Calculated properties

- tetragonal (P42/nmc) Hf0.5Zr0.5O2 with Ti on 6.25% of the cation sites, stress-free, one quasi-random Hf15Zr15Ti2O64 cell: DFT-LDA (remark: not checked against measurements; the cell is held, and may deform if free) mean electronic dielectric constant 5.50
- Ti3Al [P63/mmc], Ti lattice sites left vacant at random, 6.2 per 100 lattice sites, or 8% of the Ti sites: r2SCAN on PBEsol geometries approximate percentage of the projected density of states at EF on Ti atoms 99 %, approximate percentage of the projected density of states at EF on Al atoms 1 %